{"compound": "MgTe/Hg0.4375Zn0.125Cd0.4375Te on CdTe(001)", "method": "HSE06 with spin–orbit coupling", "CBM of Hg0.4375Zn0.125Cd0.4375Te relative to MgTe [eV]": -1.497, "VBM of MgTe relative to Hg0.4375Zn0.125Cd0.4375Te [eV]": -0.903, "calculated Eg(MgTe) [eV]": 2.935, "calculated Eg(Hg0.4375Zn0.125Cd0.4375Te) [eV]": 0.535}
{"compound": "crystalline NbRe/a-HfO2 stack, interfacial oxygen 4.5 nm⁻²", "method": "r²SCAN", "remark": "a learned potential made the glass", "work function of the separated electrode [eV]": 4.898, "unrelaxed work of adhesion [J/m^2]": 2.968}